Within r2SCAN+rVV10//rev-vdW-DF2, the surface dissociation step P2(ad) → 2 P(ad) on ruthenium(10-15) (remark: not checked against measurements) is found to have a Δ_rE for separately adsorbed species of -1.91 eV.
The reaction MoCl5 → MoCl5* (between the inhibitors) at a full inhibitor layer of butylamine (bound by BuNH2 → C4H10N* + ½ H2; 5.9 per nm²) on bare Mo(110) surface (1.54 nm² periodic slab model) was studied in optB88-vdW//r2SCAN+rVV10 (remark: not checked against measurements; the inhibitors move aside, over an unknown barrier), where its reaction energy with the products still adsorbed, referenced to the separated reactants equals -2.87 eV.
The reaction O-H* + Si(nBu)(OH)3 → O-Si(nBu)(OH)2* + H2O (Si(nBu)(OH)3 = butyltrihydroxysilane) on amorphous SiO2 with a methylated surface, used as a model of SiOCH, having 2.8 Si-CH3 and 1.4 OH per square nanometer (1.45 nm² periodic slab model) was studied in optB88-vdW//r2SCAN+rVV10 (remark: not checked against measurements; one patch of a glass that a learned potential made; the slab may have a lower form), where its reaction energy with the products still adsorbed, referenced to the separated reactants equals -0.91 eV, its E(separated products) − E(separated reactants) equals -0.62 eV, its reaction energy from the separated reactants to the separated products, with the surface annealed equals -0.74 eV and its energy required to desorb the gaseous product equals 0.29 eV.
the decomposition of adsorbed Ni(CH3N(CH3)CH2CHN(CH3)CH3)Cl2 to adsorbed NiCl2 and CH3N(CH3)CH2CHN(CH3)CH3 species on the Al/Ni-terminated (110) surface of NiAl was studied in RPBE//rev-vdW-DF2 (remark: this method puts whole depositions too far uphill), where its Δ_rE for separately adsorbed species equals -0.24 eV.
Within optB88-vdW//rev-vdW-DF2, the splitting of an adsorbed O2 molecule into 2 O adatoms on O-precovered Rh(111), initial O coverage 11.9 nm⁻² (periodic surface cell of 1.01 square nanometres) (remark: not checked against measurements) is found to have a Δ_rE for separately adsorbed species of -1.45 eV.